Calculated properties

H_i near the SiO$_2$/Si-strained Si$_{0.5}$Ge$_{0.5}$(001) interface, 2.1 Å into the Si0.5Ge0.5 from interface 1, bonded to 2 Si at charge +1, bonded to 1 Si at charge -1, Fermi level at the VBM of Si0.5Ge0.5, against H2 molecules | HISS (remark: one site in one model; not checked against measurements) | formation energy for a defect charge of +1 0.82 eV
MoF on F/Mo(110) at an F precoverage of 3.6 atoms/nm², A = 1.12 nm² | r2SCAN+rVV10//rev-vdW-DF2 (remark: the same calculation in rev-vdW-DF2 missed its lab check on clean surfaces) | formation energy referenced to solid Mo and gas-phase HF and H$_2$ -0.49 eV | ΔΔE_ads vs. clean surface (positive = weaker binding) -0.07 eV
Rh(C$_2$H$_5$)(PF$_3$)$_2$ adsorbed on the Rh(111) surface | optB88-vdW//rev-vdW-DF2 (remark: the same calculation in rev-vdW-DF2 missed its lab check; some starts fell apart, so it may be short-lived) | formation energy E$_f$ with respect to solid rhodium and gaseous CH$_4$, HF, PH$_3$ and H$_2$ -4.28 eV
CCN(ads) on CoSi$_2$(111) with Si termination | r2SCAN+rVV10//rev-vdW-DF2 (remark: the same calculation in rev-vdW-DF2 missed its lab check) | ΔE$_{form}$ with CH$_4$, NH$_3$ and H$_2$ gases as the energy reference 5.04 eV